Computed values

We ran GW (G₀W₀@LDA) on ordered Ge₀.₅Si₀.₅O₂ (#65) and found that its calculated band gap Eg is 5.48 eV. When Se4 W1 Zr1 (#7) is calculated with GFN1-xTB (tight binding) (remark: doubtful: it relaxed to a cell whose proportions differ from the given one's by over 8%), the calculated band gap Eg is 0.00 eV. When Hf1 N7 Ti4 V2 (#160) (-2.25% biaxial strain in the (0001) plane) is calculated with PBEsol, the calculated band gap Eg is 0.00 eV. We ran AM05 on InYB2N4 (Pmm2) and found that its calculated band gap Eg is 0.00 eV. We ran r2SCAN+D3(BJ) on As1 Cl1 Cu1 Sc1 (#160) and found that its calculated band gap Eg is 0.00 eV. When ZrYAg6 (R-3m) is calculated with PBEsol, the calculated band gap Eg is 0.00 eV. When cotunnite (lead(II) chloride) (+3% biaxial strain in the (001) plane) is calculated with PBE0@PBE, the calculated band gap Eg is 5.42 eV. In the lab, unstrained PbCl2 (orthorhombic, Pnma) shows a band gap of 4.88 eV (298 K). When C2 Si1 Ti1 (#156) (on the lattice of HfSiC2) is calculated with PW91, the calculated band gap Eg is 0.60 eV. When Bi1 Sb1 Te3 (#160) (at 3 GPa) is calculated with HSEsol, the calculated band gap Eg is 0.18 eV. We ran PBEsol on Ta2WC3 (C2/m) (+1.2% uniaxial strain along [010]) and found that its calculated band gap Eg is 0.00 eV. When ordered Ba₁.₅Sr₀.₅ZrPbO₆ (#107) is calculated with PBE, the calculated band gap Eg is 0.72 eV. We ran PBE on zircon-type BNbO₄ (+3% shear strain between [110] and [001]) and found that its calculated band gap Eg is 2.62 eV. When ordered Sc₀.₇₅Al₀.₂₅N (#65) is calculated with HSE06, the calculated band gap Eg is 1.26 eV. We ran rev-vdW-DF2 on GaBNP (P3m1) (at 4 GPa) and found that its calculated band gap Eg is 0.00 eV. We ran r2SCAN on Mg2TiSiO6 (R3) and found that its calculated band gap Eg is 3.80 eV. We ran HSE06 on Ge1 Sb2 Se4 (#160) and found that its calculated band gap Eg is 0.34 eV.